We ran HSE06-D3(BJ) on r2SCAN+rVV10 geometries on a HfSSe/ZrS$_{2}$ van der Waals bilayer midway between AbC AcB and AbC BaC stacking, upper HfSSe layer with Se facing ZrS$_{2}$, S facing vacuum and Hf in between (site order bottom to top, uppercase = anion, coherently strained layers) (remark: not checked against measurements) and found that its potential step (top vacuum minus bottom vacuum) is 53.9 mV.
We ran optB88-vdW//rev-vdW-DF2 on the reaction CoH(PF3)2* → CoH(PF3)* + PF3* on Co/Si-terminated CoSi2(110) (remark: the same calculation in rev-vdW-DF2 missed its lab check) and found that its E$_{TS}$ − E$_{IS}$, with the adsorbed reactant as initial state is 0.74 eV.
We ran r2SCAN+rVV10 on an O vacancy near the interface of nitrided SiO2 on the polar faces of 4H-SiC (5.6 Å into the amorphous SiO2 from interface 1, the Si face, (0001), of 4H-SiC against nitrided SiO2, total charge 0, reaction: Si-Si + H2O → Si-OH + H-Si) (remark: one path at one site in one model; may include a change elsewhere in the stack; not checked against measurements) and found that its forward activation energy is 1.10 eV, its back-reaction barrier, E$_{b}$,rev is 3.40 eV and its E$_{FS}$ − E$_{IS}$ is -2.30 eV.
We ran ωB97X-D3(BJ) on the gas-phase abstraction reaction of TaBr$_{5}$ with GeH$_{3}$ to give TaBr$_{4}$ and GeH$_{3}$Br and found that its ΔS$_{r}$(T = 298 K, P = 1 bar) is 16.6 J/(mol K) and its zero-point vibrational energy contribution to the heat of reaction is 7.9 kJ mol⁻¹.
We ran PBEsol on HSE06 geometries on a Ge dangling bond (backed by three O) (charge 0; spin moment 1 μB; 3.6 Å into the amorphous GeO2 from the interface; nearest its centre are Ge at 0.0 Å, O at 1.7 Å and O at 1.8 Å) in a stack of GeO$_{2}$/Ge(001) (remark: atoms' shifts narrowly missed their lab check; one small model of the interface) and found that its initial-state contribution to the defect-induced O 1s binding-energy shift of an atom 3.4 Å from the defect's center is 0.01 eV, its initial-state contribution to the defect-induced O 1s binding-energy shift of an atom 3.5 Å from the defect's center is 0.00 eV, its initial-state contribution to the defect-induced O 1s binding-energy shift of an atom 3.6 Å from the defect's center is 0.01 eV, its initial-state contribution to the defect-induced O 1s binding-energy shift of an atom 3.7 Å from the defect's center is 0.02 eV, its initial-state contribution to the defect-induced O 1s binding-energy shift of an atom 3.8 Å from the defect's center is -0.01 eV and its defect-induced ΔE$_{B}$(O 1s) (initial state, averaged over 3 atoms 3.9 Å from the defect center) is 0.01 eV.
When amorphous Ru60W15C25 (melt-quenched) is calculated with GGA-PBEsol (remark: some light atoms bonded to each other; a learned potential made the glass), the characteristic distance from W to its nearest W neighbour is 2.82 Å, the typical distance from W to its nearest C neighbor is 2.11 Å, the typical distance from W to its nearest Ru neighbor is 2.57 Å, the characteristic distance from C to its nearest C neighbour is 2.93 Å, the typical distance from C to its nearest Ru neighbor is 2.00 Å and the characteristic distance from Ru to its nearest Ru neighbour is 2.60 Å.
When an ordered monolayer of the carboxylic acid C12H22O2 (R-COOH → RCOO* + H*, R = undec-10-enyl, H* on a surface anion) on pristine (10$\bar{1}$0) surface of wurtzite ZnO (3.98 × 10¹⁴ molecules/cm², 2 per cell) is calculated with rev-vdW-DF2, the number of gauche dihedrals in the tail chains is 0 per cell, the mean number of surface anchoring bonds is 1.5 per molecule and the average length of the bonds between the molecule's oxygen and surface zinc is 1.98 Å.
When IrCl(CO)$_{3}$ + SiH(CH$_{3}$)$_{3}$ → IrH(CO)$_{3}$ + SiCl(CH$_{3}$)$_{3}$ (gas-phase ligand exchange) is calculated with ωB97X-D3(BJ), the ΔS$_{r}$(T = 298 K, P = 1 bar) is 5.8 J/(mol K) and the zero-point vibrational energy contribution to the heat of reaction is -2.2 kJ mol⁻¹.
When an ordered monolayer of the carboxylic acid C13H10O2 (R-COOH → RCOO* + ½ H2, R = biphenyl-4-yl) on pristine Cu(100) (3.94 × 10¹⁴ molecules/cm², 2 per cell) is calculated with rev-vdW-DF2 (remark: this kind of calculation missed its lab check; such changes were mostly too negative), the overlayer-induced change in work function ΔW is -1.42 eV.
We ran r2SCAN + one-dimensional multiphonon theory with HSE06 coupling on Os on Cd's site in zinc-blende CdTe in F-43m (net spin 1 μB at charge +1 and 2 μB at charge 0) (remark: the spin is unsure; from an extrapolated curve; other routes probably dominate; such values missed their lab check badly, and real capture can be far faster) and found that its electron trapping cross-section at 300 K, direct multiphonon mechanism, trap charge +1 before capture is 1e-15 cm² and its hole trapping cross-section at 300 K, direct multiphonon mechanism, trap charge 0 before capture is 1.5e-20 cm².
We ran r²SCAN on Sn on Ga's site near the interface of amorphous HfO2 on amorphous InGa3Zn2O8 (2.6 Å into the amorphous InGa3Zn2O8 from interface 1, at a site bonded to 4 O) (remark: one site in one model; shallow levels aren't counted) and found that its stable defect charge from VBM to CBM of amorphous InGa$_{3}$Zn$_{2}$O$_{8}$ is 1 e.
When the B-B pair ($\mathrm{B_{Be}}$–$\mathrm{B_{Be}}$) in wurtzite BeO in P6$_{3}$mc (charge 0, C1 symmetry, atom: the defect's B with the longer distance to its nearest O, with 3 O and 1 B as neighbours) is calculated with r²SCAN, the Einstein frequency along the stiffest axis (all other atoms fixed) is 929 cm⁻¹, the middle principal Einstein frequency of the atom with the rest of the lattice held fixed is 785 cm⁻¹ and the single-atom vibrational frequency in the softest direction with all other atoms frozen is 628 cm⁻¹.
We ran DD-r2SCAN on a Zn-on-Ti substitution ($\mathrm{Zn_{Ti}}$) in rutile TiO$_{2}$ (spin-polarized, total moment 1 μB at charge state -1 and 0 μB at charge state -2) (remark: one charge is never the lowest (negative U); depends on the cell's size; the host also self-traps holes; from an extrapolated curve; such barriers missed their lab check, and real ones can be far lower) and found that its classical thermal barrier for hole capture from the 1D configuration-coordinate model, starting charge state -2 is 0.17 eV and its Marcus activation energy for hole capture by the defect in charge state -2 is 0.17 eV.
We ran r2SCAN on HSE06 geometries on the C-La pair ($\mathrm{C_{Al}}$–$\mathrm{La_{Al}}$) in corundum (Al$_{2}$O$_{3}$) (charge -2, spin 1/2, about C1 symmetry, nucleus: C with 2 O at 1.41 to 1.43 Å, 1 Al at 2.11 Å and 1 La at 2.78 Å, part of the defect and with the most spin) and found that its atomic spin population (Voronoi partitioning) is 0.722 electrons.
We ran HSE06 ΔSCF on r2SCAN+rVV10 geometries on an O atom (bonded to Ru, and to O and Hf of the surface) of intact adsorbed RuO4 on clean (001)-oriented monoclinic HfO$_{2}$ surface (θ = 0.95 nm⁻²) (remark: its lab check passed, but had no case like this; the surface is metastable, as it has a lower form; a bond of the surface opens; less sure, as electrons probably drifted into a level that the hole pulls down) and found that its O 1s core-level binding energy (CLBE, from the surface's pre-adsorption vacuum level, aligned to one measured peak) is 539.18 eV and its O 1s core-level shift with respect to the substrate line is 3.14 eV.
When a bilayer of PtSSe (S-Pt-Se from the bottom) on HfS2 in AbC BcA stacking (sites lettered from the bottom, anions in capitals, strained to a common lattice) is calculated with optB86b-vdW (remark: not checked against measurements), the calculated band gap E$_{g}$ is 0.93 eV.
When a K-on-Y substitution ($\mathrm{K_{Y}}$) in YAl$_{3}$N$_{4}$ in Cm (chemically ordered alloy) is calculated with HSE06 (remark: the host's gap may be too narrow), the ε(4+/3+) − E$_{v}$ is 0.80 eV, the E$_{c}$ − ε(4+/3+) is 2.93 eV, the ε(-/2-) − E$_{v}$ is 1.84 eV and the E$_{c}$ − ε(-/2-) is 1.89 eV.
We ran r2SCAN+rVV10 on BaZrO$_{3}$ perovskite with 2 Er on Zr sites and 1 oxygen vacancy per 8 f.u. (lowest-energy configuration found, zero stress, Pmm2, pseudocubic axes a ≤ b ≤ c) (remark: this method missed its lab check; the cell is polar, so this may be a frozen ferroelectric's response) and found that its ω$_{soft}$ (E ∥ a) is 77 cm⁻¹, its frequency of the b-polarised soft phonon is 109 cm⁻¹, its c-axis soft-mode frequency is 101 cm⁻¹, its proportion of the ionic dielectric response along a arising from the soft phonon is 0.14, its relative contribution of the soft mode to the lattice dielectric constant along b is 0.12 and its relative weight of the soft mode in the phonon part of the permittivity (E ∥ c) is 0.11.
We ran ωB97M-V/SMD//B3LYP-D4 on the aqueous cleavage of the Si-O bond of SiF3-OSiH3 (a cluster model of SiO2) by HF2⁻ (6 further explicit waters, etchant at 1 mol/L, associative path) (remark: this method missed its lab check; in ωB97M-V/SMD it lies below a neighboring minimum, so is no barrier from that side) and found that its G(TS3, H transfer) − G(isolated reactants) at 25 °C is -41.2 kJ mol⁻¹.
We ran transition-state theory on ωB97M-V//r2SCAN+rVV10 on the reaction O-H* + InMe3 → O-InMe2* + CH4 (first ligand exchange) on α-quartz SiO2(10-10) with 7.6 vicinal silanols per nm² (1.31 nm² cell) (remark: r2SCAN+rVV10 missed its lab check on barriers) and found that its log10 of the rate in s⁻¹ per unoccupied site for gas-phase reactant at 1 Torr crossing the barrier at 100 °C is 2.6, its log10 of the rate in s⁻¹ per unoccupied site for gas-phase reactant at 1 Torr crossing the barrier at 200 °C is 1.9, its log10 of the rate in s⁻¹ per unoccupied site for gas-phase reactant at 1 Torr crossing the barrier at 300 °C is 1.5, its log10 of the rate in s⁻¹ per unoccupied site for gas-phase reactant at 1 Torr crossing the barrier at 400 °C is 1.2, its common logarithm of the rate constant in s⁻¹ for the adsorbed reactant to cross the barrier at 100 °C is 5.7 and its common logarithm of the rate constant in s⁻¹ for the adsorbed reactant to cross the barrier at 200 °C is 7.1.
We ran PBEsol on r2SCAN geometries on one impact of a neutral 25 eV Cl atom on bare Ru(0001) (incident along the normal, on a line that passes 0.77 Å from Ru at the top and 1.30 Å from Ru 2.0 Å below the top, slab at 0 K, at the moment of the greatest force on the projectile) (remark: not checked against measurements; one trajectory, not a mean) and found that its potential energy with respect to the substrate at rest and the projectile at infinite separation is 12.06 eV.
When layered hexagonal (held flat) ZnS (stress-free) is calculated with r2SCAN+rVV10, the average volume per cation is 38.91 Å³ and the axial ratio is 1.464.
We ran r2SCAN+rVV10 on the reaction Zn-O + CH3OH → Zn-OCH3 + H-O of one molecule with one Zn-O bond in amorphous phase of InGaZnO$_{4}$ (at one 2.01 Å bond picked as typical, with the attacked Zn bonded to 4 O, and the leaving O to 2 Zn and 2 In at angles of 107°, 118° and 127° to the bond, before the molecule comes) (remark: a learned potential made the glass) and found that its net charge on the attacked Zn by Bader partitioning is 1.27 e and its atoms-in-molecules (AIM) net charge of the leaving oxygen is -1.28 e.
We ran r2SCAN on r2SCAN+rVV10 geometries on F in place of O at the 180° domain wall on (21-30) in wurtzite ZnO (an IDB* with a kink every 2½ cells, whose step moves those kinks, charge +1, one defect per 89 Å² of wall) (remark: not checked against measurements) and found that its intrinsic domain-wall motion barrier (no defect) for the same wall area is 0.486 eV.